DFT results

optB88-vdW//rev-vdW-DF2 gives the reaction Si2H6* + Br* → SiH3SiH2* + HBr* on Si-terminated C54-TiSi2(111) precovered with 8.8 Br per nm² (1.36 nm² cell) (remark: not checked against measurements; the surface itself rearranges; an adsorbed state may be short-lived; the layer rearranges into a higher form than its reference, and a lower one may exist; the layer has a lower arrangement that the search missed; the search may have missed a lower arrangement of the layer; may include a further rebuilding of the surface; the layer is metastable) a ΔEr (each adsorbed species calculated separately) of 1.46 eV.